Simulation summary

| Compound | Space group | Case | Theory | Remark | Result | observed |
|---|---|---|---|---|---|---|
| monoclinic HfTiO4 | Pc | - | DFT (PBEsol) | - | smallest interatomic separation 1.876 Å | - |
| tetragonal In2GaP3 | I-4m2 | (100) surface plane, 4.0 Å thick | PET-OMat-S+D3(BJ) (machine-learned potential) | - | γ_surf 0.72 J/m2 | - |
| tetragonal Ag2InGaSe4 | I-4 | (100) surface plane, 6.0 Å thick | DFT (r2SCAN) | - | electron affinity 4.78 eV | - |
| monoclinic BiGaO3 | C2/m | (001) surface plane, 20.7 Å thick | HSE06@PBE | - | ionization potential (IP) 5.95 eV | - |
| rhombohedral Au3NbSeS3 | R3m | - | HSEsol | - | theoretical bandgap 1.26 eV | - |
| vacancy-ordered double perovskite Rb2TiCl6 | Fm-3m | - | SCAN | - | theoretical lowest direct bandgap 2.492 eV | - |
| SiGe | P1 | Al substituting for Si (site 3 of 4), 1 in 16 | GFN1-xTB (tight binding) | - | theoretical E_LUMO − E_HOMO 0.000 eV | - |
| In5P4As | R3m | - | MACE-MPA-0 (machine-learned potential) | without LO-TO splitting | highest-frequency Γ mode without LO–TO splitting 323 cm⁻¹ | - |
| monoclinic PdPtGe | Cm | As-for-Ge substitution (next to 4 Pd and 5 Pt), 1 in every 9 substituted | optB88-vdW | - | energy of substitution 0.62 eV | - |
| tetragonal CoAu | P4/mmm | - | DFT (PBEsol) | - | magnetic moment 0.87 μ_B/atom | - |
| zinc-blende CdS | - | (110) surface plane, 12.4 Å thick | DFT (PBE) | - | electron affinity 4.54 eV | CdS (P63mc): electron affinity = 4.5 eV (n-type) |
| rhombohedral ZrTiN2 | R-3m | (11-20) surface plane, 6.2 Å thick | DFT-LDA | doubtful: it includes the strain energy of another functional's geometry | γ_surf 3.17 J/m2 | - |
| B-Ta2O5 | - | (001) surface plane, 8.1 Å thick | HSEsol | - | ionization potential (IP) 9.48 eV | - |
| monoclinic GaAl5As6 | C2/m | (100) surface plane, 13.4 Å thick | DFT (r2SCAN) | - | E_vac − EF 4.85 eV | - |
| trigonal CO2 | P3121 | (0001) surface plane, 4.6 Å thick | DFT (r2SCAN) | - | ionization potential (IP) 9.71 eV | - |
| trigonal Cd4S3Se | P3m1 | neutral vacant Se site, 32 atoms/cell | DFT (PBEsol) | - | theoretical widest gap in the density of states around EF 1.107 eV; theoretical E_LUMO − E_HOMO 1.107 eV | - |